First-principles data

DFT-r2SCAN run on In3Pd4Hf (space group I4/mmm, No. 139) finished: hafnium electric field gradient (Vzz) = 3.44 ×10²¹ V/m², Hf-site field-gradient asymmetry parameter = 0.00, magnitude of e²qQ/h at the Hf site = 281 MHz, highest pure quadrupole resonance frequency of hafnium = 60.1 MHz, palladium electric field gradient (Vzz) = 3.52 ×10²¹ V/m², Pd-site field-gradient asymmetry parameter = 0.42
r2SCAN+rVV10 run on BaLaBr5 (space group C2/c) finished: barium electric field gradient (Vzz) = 4.43 ×10²¹ V/m², Ba-site field-gradient asymmetry parameter = 0.04, magnitude of e²qQ/h at the Ba site = 25.3 MHz, highest pure quadrupole resonance frequency of barium = 12.6 MHz, lanthanum electric field gradient (Vzz) = 7.05 ×10²¹ V/m², La-site field-gradient asymmetry parameter = 0.48